GaInZnTe4 (I-4, tetragonal)
functional: HSE06+D3
magnetic moment: 0.00 μB/atom

RuLa5Te4 (I4/m, tetragonal)
functional: r²SCAN+rVV10
magnetic moment: 0.00 μB/atom

CsCuPtSe5 (P21/m)
functional: r²SCAN+rVV10
magnetic moment: 0.00 μB/atom

Hf7SiO16 (P1, triclinic)
functional: SCAN
magnetic moment: 0.00 μB/atom